Simulation summary

With r2SCAN+U, we obtain for Ba2LaFe3O9 (P-3m1) a ΔHf of -2.40 eV per atom.
Calculations on HfS (hafnium monosulfide) (I4₁md) with r2SCAN yield a computed lowest direct bandgap of 0.19 eV and a computed band gap with SOC of 0.00 eV.
Calculations on CaSnRuO6 (P-31c) with r2SCAN yield an elastic constant C11 of 232 GPa, an elastic constant C12 of 126 GPa, an elastic constant C13 of 65.7 GPa, an elastic constant C33 of 98.5 GPa, an elastic constant C44 of 47.6 GPa and an elastic constant C15 of 14.0 GPa.
Calculations on LiGd₄AuO₈ (Cmmm) with r2SCAN yield an avg. Bader charge (Li) of 0.90 e, an avg. Bader charge (Gd) of 2.14 e, an avg. Bader charge (Au) of 1.00 e and an avg. Bader charge (O) of -1.31 e.
Calculations on Ba3Ca4Au4 (Immm) with r2SCAN yield an absorption cross section per unit volume of a small sphere in water from 400 to 700 nm of 55 μm²/μm³ and an absorption cross section per unit volume of a small sphere in water from 700 to 1350 nm of 6.4 μm²/μm³.
Calculations on MnFeAl (I4mm) with r2SCAN yield a real permittivity ε′ at 633 nm of -2.1 and an ε2 at 633 nm of 17.
Calculations on K₄PtAs₂ (R3̄m) with r2SCAN+rVV10 yield a VB1–VB2 splitting in the spin channel of the VBM of 0.18 eV.
With r2SCAN, we obtain for Zr2Pt2Ag (P4/mbm) an unscreened Drude ħω_p of 4.12 eV, a lowest of the three principal unscreened plasma energies of 3.92 eV, a lowest plasmon frequency of 10.74 eV, a solar absorptance of an opaque sample of 44 %, a T_vis of a 10 nm film of 29 % and a width of the hyperbolic region of 0.00 eV.
Calculations on Sc₂ZrPd₃ (P4/mmm) with r2SCAN yield a scandium 3d density of states at the Fermi energy per eV per scandium atom of 0.64, a zirconium 4d density of states at the Fermi energy per eV per zirconium atom of 1.26 and a palladium 4d density of states at the Fermi energy per eV per palladium atom of 0.20.
With r2SCAN+rVV10, we obtain for Sr₂AlTe₄ (P2₁/m) a computed band gap of 0.00 eV.
Calculations on delafossite copper indium oxide with r2SCAN yield an elastic constant C11 of 190 GPa, an elastic constant C12 of 81.0 GPa, an elastic constant C13 of 110 GPa, an elastic constant C33 of 349 GPa, an elastic constant C44 of 18.7 GPa and an elastic constant C14 of 0.0 GPa.
With r2SCAN, we obtain for SrZn₂As₂ (I4/mmm) an avg. Bader charge (Sr) of 1.49 e, an avg. Bader charge (Zn) of 0.52 e and an avg. Bader charge (As) of -1.26 e.